MgPb₂Cl₆ in P-3
functional: HSE06
calculated least direct gap: 5.04 eV

AuAgTa in P4/nmm
functional: r²SCAN
density: 15.32 g/cm³
energy above competing phases: 136 meV/atom
cohesive energy: 4.74 eV/atom
states at Fermi level: 0.66 per eV per atom

TaSc₄C₄ in C2/m
functional: PBEsol
volume: 13.3 Å³ per atom

Hf₆CeO₉N₃ in P1
functional: r²SCAN
volume: 12.6 Å³ per atom

Ca₂Sb₂O₇ in P2₁
functional: HSE06
calculated band gap: 2.15 eV
lab value: Ca2Sb2O7 (Imma): band gap 3.6 eV (powder)

Ac₄TeSeS₄ in Pmma
functional: HSE06
calculated band gap: 3.11 eV

Co2AsP3 in P21, (100) surface, no spin
functional: r²SCAN
surface energy: 1.21 J/m²

AlLiSi₂As₄ in P-42c
functional: r²SCAN
shear modulus: 38 GPa
Young's modulus: 96 GPa

Y2MgO2Se2 in R-3m
functional: r²SCAN+rVV10
shear modulus: 61 GPa
Young's modulus: 153 GPa

AgHgCdTe3 in P-1
functional: r²SCAN+rVV10
net moment: 0.00 μB per atom

Ta₂Mg₂SrBaN₆ in P2₁/m
functional: r²SCAN
density: 6.95 g/cm³
energy above competing phases: 14 meV/atom
cohesive energy: 5.63 eV/atom

needle-like SrHfSe3 in Pnma
functional: r²SCAN+rVV10
volume: 26.1 Å³ per atom

RuHf₂ in P-3m1
functional: PBEsol
net moment: 0.00 μB per atom

Ta₅P₄ in I4/m
functional: r²SCAN
density: 10.87 g/cm³
energy above competing phases: 158 meV/atom
cohesive energy: 6.69 eV/atom
states at Fermi level: 0.30 per eV per atom

Al₂CuO₄ in I4₁/amd
functional: r²SCAN+U
bulk modulus: 206 GPa

InF₃ (11-20) in R-3c
functional: r²SCAN
ionization potential: 9.99 eV